## orthorhombic Ta3Ru4Cu in No. 47
DFT (LDA) results
DOS near EF (about ±0.4 eV): 0.457 states/eV per atom

## orthorhombic EuIrSn2 in No. 63
PET-OMat-S (machine-learned potential) results
mean atomic volume: 24 Å^3/atom

## TaWC2, (11-20) slab, approximately 7 Å thick, with Ti on the outermost Ta sites
DFT-HSE06 results
DOS near EF (about ±0.2 eV): 0.242 states/eV per atom
spin polarisation in the vicinity of the Fermi level: 12.07 %
largest on-site spin moment: 0.198 μB

## rhombohedral Sn3BiTe4 in No. 166, (10-10) face, film thickness 6.6 Å
DFT-HSE06 results
remark: doubtful: it includes the strain energy of another functional's geometry
surface formation energy: 0.2 J/m2

## hexagonal Nb4GeC2Sb in No. 187, Ga-for-Ge substitution (GaGe), 1 in every 4 substituted
LDA+SOC results
DOS near EF (about ±0.4 eV): 0.471 states/eV per atom

## LaY2AlO6 in Pmn21, Ca substituting for La, 1 in 4
DFT-r2SCAN results
total magnetization of the cell: 1 μB
largest on-site spin moment: 0.331 μB

## MoRh6Ga in P4/mmm
DFT-HSE06 results
elastic stiffness coefficient c33: 442.7 GPa
elastic stiffness coefficient c44: 198.5 GPa
VRH Poisson's ratio: 0.271
polycrystalline longitudinal sound velocity: 6.332 km s⁻¹
S-wave velocity of the polycrystalline material: 3.551 km s⁻¹
Debye temperature ΘD from the average sound velocity: 491.9 K

## CoPd in P-3m1
PET-OMat-S (machine-learned potential) results
mean atomic volume: 13 Å^3/atom

## Y4RuIr in C2/c, Ta substituting for Y (12-fold site), 1 in 16
SCAN+rVV10 results
DOS near EF (about ±0.4 eV): 0.796 states/eV per atom

## orthorhombic Co2NiPd in No. 25
DFT-PBEsol results
density ρ: 10.15 g/cm3
mean nearest-neighbour distance: 2.472 Å
mean Ni–neighbor distance (12 nearest neighbors): 2.527 Å
mean Pd–neighbor distance (12 nearest neighbors): 2.552 Å

## Co3Ga4 in C2/m
DFT-PBEsol results
DOS near EF (about ±0.4 eV): 0.726 states/eV per atom

## MgLa3Ce3Sn in P-4m2
PET-OMat-S (machine-learned potential) results
enthalpy of formation: -0.1 eV atom⁻¹

## cubic RhAuCuZn in No. 216, (110) face, film thickness 8.5 Å
DFT-PBEsol results
DOS near EF (about ±0.2 eV): 0.375 states/eV per atom

## tetragonal Nb3Si2 in No. 127, (100) face, film thickness 10.1 Å
DFT-PBEsol results
DOS near EF (about ±0.2 eV): 0.705 states/eV per atom

## trigonal Ca3PtGa3Sn2 in No. 157, Zn-for-Sn substitution (ZnSn), 1 in every 6 substituted
DFT-HSE06 results
substitution energy E_sub: 0.7 eV

## monoclinic Po6Bi2As4Se3 in No. 12
SCAN+rVV10 results
remark: doubtful: it includes the strain energy of another functional's geometry
enthalpy of formation: 0.0 eV atom⁻¹

## tetragonal Zr2RuGe2 in No. 127, neutral Ge monovacancy (VGe), simulation box of 30 atoms
r2SCAN+rVV10+SOC results
DOS near EF (about ±0.4 eV): 0.504 states/eV per atom

## tetragonal Mg4YPt2 in No. 136, Ag-for-Mg substitution (AgMg), 1 in every 32 substituted
r2SCAN+SOC results
DOS near EF (about ±0.4 eV): 0.482 states/eV per atom

## Rb2ReCl6 in Fm-3m, neutral Cl vacancy, 36-atom cell, from the pure elements
DFT-PBEsol results
remark: not the ground state
defect formation enthalpy ΔHf: 3.0 eV

## orthorhombic Cs2Mn3Te4 in No. 72, neutral Mn monovacancy (VMn) (site 2 of 2), simulation box of 36 atoms
DFT-r2SCAN results
remark: not the ground state
total magnetization of the cell: 53 μB
largest on-site spin moment: 4.538 μB

## BaCuAs in I41md, (100) surface, 11.0 Å film
optPBE-vdW results
remark: doubtful: it includes the strain energy of another functional's geometry
surface formation energy: 0.9 J/m2

## orthorhombic FeAl5 in No. 51
DFT-r2SCAN results
DOS near EF (about ±0.4 eV): 0.330 states/eV per atom

## Ni3Sn2Sb in Cmcm, (110) surface, 17.7 Å film
DFT-HSE06 results
work function Φ: 4.6 eV

## rhombohedral TlBiSSe in No. 160
DFT-r2SCAN results
a-axis length: 4.197 Å
unit-cell edge length c: 22.58 Å

## monoclinic IrSnS4 in No. 10
HSE06+D3(BJ) results
remark: doubtful: it includes the strain energy of another functional's geometry
enthalpy of formation: -0.6 eV atom⁻¹

## tetragonal Ba3CaMg4P4H4 in No. 107
DFT-PBEsol results
mean atomic volume: 20 Å^3/atom

## orthorhombic SiSn in No. 69
DFT-r2SCAN results
DOS near EF (about ±0.4 eV): 0.089 states/eV per atom

## monoclinic Ta5Pt in No. 12, (110) face, film thickness 9.5 Å
r2SCAN+SOC results
DOS near EF (about ±0.2 eV): 0.757 states/eV per atom

## MgAgInSeS2 in Cm
DFT-HSE06 results
remark: doubtful: it includes the strain energy of another functional's geometry
energy of mixing ΔE_mix (reference states: MgAgInSe3 and MgAgInS3, both in space group Cm): 11.57 meV per atom

## tetragonal Ba2MgAu4Zn3 in No. 115
DFT-HSE06 results
DOS near EF (about ±0.4 eV): 0.436 states/eV per atom

## tetragonal Ba2FeTaO6 in No. 123, S-for-O substitution (SO) (next to 2 Ta), 1 in every 24 substituted
HSE12s results
remark: not the ground state; doubtful
total magnetization of the cell: 20 μB

## cubic ZrAuCu4 in No. 216
DFT-r2SCAN results
enthalpy of formation: -0.3 eV atom⁻¹